With r2SCAN meta-GGA, we obtain for CsBeBr3 [R3m] a lattice parameter along the a axis of 7.544 Å and a lattice parameter c of 10.79 Å.

With r²SCAN+rVV10, we obtain for the (001) face of AuSn3Sb [P2_1/c] (5.9 Å thick film) (remark: doubtful: it includes the strain energy of another functional's geometry) a surface energy γ of 0.50 J/m².

With DFT (PBEsol), we obtain for the (010) face of Ba4Ag2N [P2_1/m] (7.7 Å thick film) (remark: doubtful: the cells may differ in a second way, such as a distortion that only some of them made, so their differences needn't come from the stated change) a work function Φ of 2.26 eV.

With r2SCAN meta-GGA, we obtain for a neutral Mo-on-Ta antisite (next to 4 Se and 2 Te) in Ta2Mo2Se7Te [Pm] (24-atom cell, from the pure elements) (remark: doubtful: it includes the strain energy of another functional's geometry) an energy of formation of 0.29 eV.

With DD-PBE0, we obtain for Te substituting for S in BeZnS2 [P-4m2] (1 in 16) a computed largest spacing between adjacent energy levels near the Fermi level of 3.822 eV and a computed HOMO-LUMO energy gap ΔE_HL of 3.822 eV.

Calculations on the (100) surface of Sc4AsS3 [I4/mmm] (7.8 Å film) with r2SCAN meta-GGA yield a surface energy γ of 0.62 J/m².

With r²SCAN+D3(BJ)-ATM, we obtain for the (110) surface of CaLaYAg [P4mm] (5.1 Å film) a work function Φ of 2.76 eV.

Calculations on the (001) face of MgSi2O5 [Cmcm] (19.2 Å thick film) with r2SCAN meta-GGA yield a surface energy γ of 0.91 J/m².

With PET-OMAD-S (machine-learned potential), we obtain for HfTaNbWSi2 [Cm] a Hill-averaged shear modulus G_H of 85.24 GPa, an aggregate Young's modulus Y (VRH) of 220.9 GPa, a mixing energy relative to HfTa2WSi2 and HfNb2WSi2 in the Fmm2 structure of 0.101 meV/atom, a Poisson's ratio from the Hill-averaged bulk and shear moduli of 0.296, a speed of sound (longitudinal, polycrystalline) of 4.949 km s⁻¹ and a S-wave velocity of the polycrystalline material of 2.665 km s⁻¹.

With rVV10, we obtain for a 2D form of Sb6S4Te5 [C2/m] (thickness 1 layer) an EA of 4.98 eV.

With GAM, we obtain for pentatantalum trisilicide (Ta5Si3) [Fmmm] a DOS near E_F (about ±0.4 eV) of 0.378 states/eV per atom.

With r2SCAN meta-GGA, we obtain for a neutral vacancy on the Al sublattice (site 2 of 2) in Mg2Al4Si5O18 [Cccm] (58-atom host supercell) a M_tot per cell of 3 μ_B and a maximum local spin moment of 0.722 μ_B.

Calculations on Mo3WReS9Te [Cm] with r²SCAN+D3(BJ) yield a mean atomic volume of 18.8 Å³/atom.

With DFT (PBEsol), we obtain for a (101)-oriented film of Y4ZnAl (roughly 10 Å in thickness, outermost Y sites occupied by Sc) an average distance from each atom to its closest neighbor of 2.967 Å, a vertical distance between the top and bottom atoms of 8.615 Å and a first-neighbor distance from a substitutional site to the film's host atoms of 2.810 Å.

With r2SCAN meta-GGA, we obtain for the (110) face of TiNb3 [Fm-3m] (9.2 Å thick film) an average distance from each atom to its closest neighbor of 2.728 Å, a geometric slab thickness excluding atomic radii of 6.912 Å and a minimum interatomic distance of 2.669 Å.

Calculations on a neutral Cs-on-K antisite (next to 3 Bi, 3 Cs and 3 Rb) in ordered Cs0.5Rb1.5KBi [P3m1] (32-atom host supercell) with HSE06 hybrid DFT yield an average nearest-neighbor outward relaxation at the defect site of 0.049 Å and a maximum host-atom displacement Δr_max of 0.105 Å.